DFT results

| compound | case | theory | remark | result |
|---|---|---|---|---|
| the aqueous cleavage of the Si-N bond of Si(CH2SiH3)(OH)2-NHSiH3 (a cluster model of SiCN) by OH⁻ with N(CH3)4⁺ | 3 further explicit waters, etchant at 1 mol/L, its parts already together, associative path | B3LYP-D4/C-PCM | this method missed its lab check; ωB97M-V's Si-N barriers are far below those from measured etch rates | Gibbs free energy increase at 25 °C between the two points that define the ωB97M-V barrier 86.9 kJ/mol |
| single Zr atom on suspended single-layer GaS with one V_S in the top face | - | r²SCAN+rVV10 | not checked against measurements; may not be converged; leaving the opening costs more; a lower state that displaces an atom of the sheet isn't counted | Eb for penetration through the sheet, from the most stable site 1.52 eV |
| the reaction SiH3Cl* → SiH2Cl* + H* on Si-terminated tetragonal WSi2(112) precovered with 16.9 F per nm² | 1.24 nm² cell | harmonic transition-state theory on RPBE//rev-vdW-DF2 | the layer has a lower arrangement that the search missed; the barrier may be too high, as the path starts above the reactants' lowest state; the surface itself rearranges; the layer rearranges into a higher form than its reference, and a lower one may exist; may include a further rebuilding of the surface | log₁₀ of the reaction probability per gas-surface collision at 300 °C, without blocking by the layer -33.6 |
| 4H-SiC(0001), with one OH on each top Si atom | ordered monolayer of the aminosilane C10H12F5NSi (O-H* + R-SiMe2(NMe2) → O-SiMe2R* + HNMe2, R = pentafluorophenyl), 2.44 molecules per nm², 1 per cell | rev-vdW-DF2 | this kind of calculation missed its lab check; on the hexagonally stacked one of this polytype's two terraces | film thickness from the topmost atom of the uncoated substrate to the topmost atom of the monolayer, ignoring hydrogen 6.1 angstrom |